Calculated properties

calcium metavanadate (C2/m), +1% uniaxial strain parallel to [001] by PBEsol → ΔE vs. the undeformed cell 0.296 meV atom⁻¹, stress along the uniaxial loading direction (positive for tension) 0.575 GPa
BiFeTe (P2$_{1}$/c) by HSE06 (remark: doubtful: the cells may differ in a second way, such as a distortion that only some of them made, so their differences needn't come from the stated change; without LO-TO splitting) → maximum zone-center phonon frequency (no LO-TO splitting) 297 1/cm
zinc-blende beryllium telluride, +1.5% uniaxial strain parallel to [001] by GFN1-xTB (tight binding) → V/N 21.6 Å3/atom
La2TeS (R-3m) by SevenNet-l3i5 (machine-learned potential) → arithmetic mean of the Voigt and Reuss shear moduli 24.08 GPa, VRH-averaged elastic modulus E 63.59 GPa, C$_{11}$ 92.70 GPa, C$_{12}$ 36.01 GPa, C$_{13}$ 49.95 GPa, C$_{33}$ 74.48 GPa
Li$_{4}$OI$_{2}$ (I4/mmm) by r2SCAN → V/N 19.0 Å3/atom
AlBN$_{2}$ (P3m1), +1% equibiaxial strain in (0001), other strain components zero by PET-MAD-S 1.6 (machine-learned potential) → ΔE vs. the undeformed cell 3.119 meV atom⁻¹, average in-plane normal stress (+ tensile, − compressive) 5.948 GPa
Ti$_{2}$BC (Amm2) by PBEsol → polycrystalline shear wave velocity 6.481 km s⁻¹, θ$_{D}$ from the mean sound velocity 997.8 K
InAuNi$_{2}$ (P4/mmm) by HSE12s (remark: without LO-TO splitting) → maximum zone-center phonon frequency (no LO-TO splitting) 218 1/cm
ZnMg$_{2}$O$_{3}$ (I4/mmm), +2.4% uniaxial strain parallel to [110] by evGW0@PBEsol → computed lowest direct band-gap energy E$_{dir}$ 5.541 eV
ordered GeS$_{1.5}$Te$_{0.5}$ (P3m1) by rVV10 → V/N 22.8 Å3/atom
AuCs$_{4}$HCl$_{2}$ (P2/m) by PBEsol → formation energy per atom -1.07 eV atom⁻¹
ZnSr (R$\bar{3}$m) by r²SCAN+D3(BJ) → electronic DOS in a window of about ±0.2 eV centered on the Fermi energy 0.846 states/eV per atom, average Fermi velocity 4.127 10⁵ m/s
NbNiSn (P63/mmc) by N12-SX → computed bandgap energy 0.00 eV
CaCu2Ag2 (I4/mmm) by PBEsol → electronic DOS in a window of about ±0.2 eV centered on the Fermi energy 0.393 states/eV per atom, arithmetic mean of the Voigt and Reuss shear moduli 21.08 GPa, VRH-averaged elastic modulus E 58.21 GPa, C$_{11}$ 90.47 GPa, C$_{12}$ 69.12 GPa, C$_{13}$ 76.02 GPa
WPd2 (Immm), +3% biaxial strain in the (001) plane, other dimensions held by r2SCAN → electronic DOS in a window of about ±0.2 eV centered on the Fermi energy 0.571 states/eV per atom, average Fermi velocity 5.167 10⁵ m/s, ΔE vs. the undeformed cell 47.08 meV atom⁻¹, average in-plane normal stress (+ tensile, − compressive) 15.59 GPa
ordered In$_{0.4}$Ga$_{0.6}$N (I$\bar{4}$m2) by PET-OMat-S+D3(BJ) (machine-learned potential) → V/N 13.1 Å3/atom
AgYOSe (R$\bar{3}$m) by HSE06 → cell length a 3.990 Å, c lattice constant 32.45 Å, mass per unit volume 6.497 g/cm³, average nearest-neighbor distance 2.425 Å
MgS2 (Pa-3), -1% biaxial strain in the (001) plane by r2SCAN (remark: without LO-TO splitting) → maximum zone-center phonon frequency (no LO-TO splitting) 504 1/cm
MnCo3Ga4 (P4/mmm), +2% uniaxial strain along [001] by r2SCAN → V/N 12.1 Å3/atom
HfZrNiSi₃ (Amm2) by HSE06 → formation energy per atom -0.50 eV atom⁻¹
BaPb3S4 (Cmmm) by PET-MAD-S 1.6 (machine-learned potential) → arithmetic mean of the Voigt and Reuss shear moduli 26.91 GPa, VRH-averaged elastic modulus E 68.85 GPa, Poisson's ratio from the Hill-averaged bulk and shear moduli 0.279, longitudinal wave speed c$_{L}$ in a polycrystal 3.678 km s⁻¹, polycrystalline shear wave velocity 2.035 km s⁻¹, θ$_{D}$ from the mean sound velocity 221.4 K
InScS$_{2}$ (R$\bar{3}$m) by PBEsol (remark: without LO-TO splitting) → maximum zone-center phonon frequency (no LO-TO splitting) 315 1/cm
Fe$_{2}$YP$_{2}$ (I4/mmm) by RPA@PBEsol (remark: doubtful: it includes the strain energy of another functional's geometry) → formation energy per atom -0.96 eV atom⁻¹
CuFeSr$_{2}$O$_{6}$ (R$\bar{3}$) by PBEsol → electronic DOS in a window of about ±0.2 eV centered on the Fermi energy 0.464 states/eV per atom, degree of spin polarisation around E$_{F}$ -32.75 %, maximum local spin moment 2.330 Bohr magnetons